First-principles data

When Rh_4 on the α-cristobalite SiO2(101) surface, surface F concentration 4.9 nm⁻² (lowest form found, unreacted with the surface) is calculated with DFT-PBEsol (remark: the same calculation in r2SCAN+rVV10 missed its lab check; an atom lies within the surface; rests on an intact structure that is metastable against reacting with the surface; a cluster changed between flat and heaped in this method; the flat form isn't level), the island binding energy per atom with respect to well-separated adatoms (> 0 if bound) is 1.99 eV and the energy required to detach a single atom from the cluster onto the bare surface as an isolated adatom is 3.61 eV.
We ran DFT (r2SCAN) on a Ga atom (bonded to 4 O; 3.69 Å from the defect) at an O vacancy (charge +2; the missing O was bonded to 1 In and 2 Ga; nearest metals In at 2.5 Å, Ga at 2.6 Å, Ga at 2.8 Å, Zn at 3.3 Å and Zn at 3.3 Å) in amorphous InGaZnO4 of low density (4.75 g/cm³) (remark: such values missed their lab check; a learned potential made the glass; the sign means little, as η is near 1) and found that its ⁷¹Ga QCC (C_Q) is 11.7 MHz and its EFG asymmetry parameter η is 0.90.
We ran r2SCAN+rVV10 on methanol adsorbed on clean Ru(0001) (coverage 0.99 per nm², intact) and found that its net atoms-in-molecules (Bader) charge on the adsorbate is 0.02 e and its work function change upon adsorption is -0.80 eV.
When the reaction C3H9OSi* + H2 → C3H10OSi + H* at a full inhibitor layer of (dimethylamino)trimethylsilane (bound by SiMe3(NMe2) + H* → SiC3H9* + C2H7N; 2.5 per nm²) on non-crystalline HfO2 with 6.7 surface OH groups per square nanometer (1.19 nm² cell) is calculated with ωB97M-V//r2SCAN+rVV10 (remark: r2SCAN+rVV10 missed its lab check on layers' densities and losses; one patch of a glass that a learned potential made), the activation energy Ea referenced to the adsorbed state is 1.76 eV, the energy of the transition state with respect to the separated reactants is 1.61 eV, the adsorbed-product state energy with respect to the isolated reactants is 1.58 eV, the energy of the separated products relative to the separated reactants is 1.98 eV and the desorption energy of the gaseous by-product is 0.40 eV.